Calculated properties

- LaAlB₂O₆ [R-3, no. 148]: DFT (LDA) calculated band gap 4.76 eV
- Nb₄AlSiN₂ [P-6m2, no. 187]: v2-sregTM calculated band gap 0.00 eV
- Hf2ZrN2 [R-3m]: DFT-HSE06 calculated band gap 0.00 eV
- VFe₄Pd [F-43m, no. 216]: DFT-PBEsol (remark: doubtful) calculated band gap 0.00 eV